| formula | space group | case | method | remark | result |
|---|---|---|---|---|---|
| Sb2TeSeS | C2/m | - | rMS-RPBEl | doubtful: it includes the strain energy of another functional's geometry | enthalpy of formation -0.1 eV per atom |
| rhombohedral BeHgZn2Se4 | R3m | +3% uniaxial strain along [0001], other dimensions held | r²SCAN | - | electron effective mass m* 0.10 m₀ |
| trigonal Nb3Al2Mo4 | P-3m1 | -4.5% uniaxial strain along [1-100] | r²SCAN | - | average DOS within approximately ±0.2 eV of the Fermi level 0.570 states/eV per atom; E(ε) − E(0) 20.23 meV per atom; tension-positive uniaxial stress -9.113 GPa |
| ZnScBi | P4/nmm | - | SCAN | - | average DOS within approximately ±0.2 eV of the Fermi level 0.493 states/eV per atom |
| tetragonal Zr4Ir4FeCoNi2Al4 | I-42m | +4.5% biaxial strain in the (001) plane | PBEsol | - | lattice strain Δd/d0 of the (001) planes -5.401 % |
| tetragonal cadmium aluminum selenide | I-4 | on the lattice of CdAl2S4 | r²SCAN | - | mean distance to the closest neighbouring atom 2.378 angstrom; mean bond length between the Se site and its 3 nearest neighbours 2.426 angstrom |
| rhombohedral ordered Hg0.2Zn0.8Te | R3m | +2% uniaxial strain along [0001] | WC | - | direction-averaged hole mass mh (harmonic mean) 0.154 m₀ |
| monoclinic ordered Ti0.75Zr0.25S0.75Se1.25 | Cm | - | rev-vdW-DF2 | - | enthalpy of formation -1.3 eV per atom |
| orthorhombic ordered In0.5Ga0.5Bi | Fdd2 | - | PBEsol | - | volume per atom 34 Å3/atom |
| monoclinic Mg6Te5Se | C2/m | +3.6% shear strain between [001] and [010] | HSE06 | - | computed direct gap Eg,dir 1.185 eV; direction-averaged hole mass mh (harmonic mean) 0.321 m₀; E(ε) − E(0) 3.541 meV per atom; stress in shear 1.255 GPa |
| orthorhombic Fe2PtPdNi4 | Pmm2 | - | EAM (force field) | without LO-TO splitting | ω_max(Γ) 287 cm-1 |
| rhombohedral Be2Zn3S5 | R3m | +1.2% uniaxial strain along [0001] | r²SCAN | - | E(ε) − E(0) 1.192 meV per atom; tension-positive uniaxial stress 1.875 GPa |